Computed values

When O-site vacancy in amorphous quaternary In–Ga–Zn–O, In:Ga:Zn = 1:1:2 (162-atom sample no. 8) is calculated with HSE06 (relaxed in HSE06) (remark: a learned potential made the glass; not checked against measurements; the RPA puts such levels lower in energy), the energy separation E$_C$ − E$_T$ for the +2/0 transition between the lowest-energy sites of the two charge states is -0.03 eV.
When Ca-substituted polar orthorhombic HfO$_2$ with Ca on 3.12% of cation sites and 1.56% of the O sites vacant to compensate it (stress-free, one quasi-random Hf31CaO63 cell) is calculated with LDA (remark: not checked against measurements), the K$_{VRH}$ is 232 GPa and the VRH shear modulus is 112 GPa.